DFT results

crystal, case, method, remark, surface diffuseness 1 − p (0 = fully specular), "thickness-normalized surface resistivity contribution, Δρ·t per surface, thick film [μΩ cm nm]", non-specular (diffuse) scattering cross section per defect [Å²], "added resistivity × thickness versus the clean surface, scaled to one defect per nm² [μΩ cm nm]"
Al-terminated L12 Al3Sc(100) with one adsorbed N atom per cell, 134 Å² surface cell, PBEsol + Boltzmann transport, the same calculation in r2SCAN missed its lab check on pure metals, 0.539, 14.33, 69.4, 18.48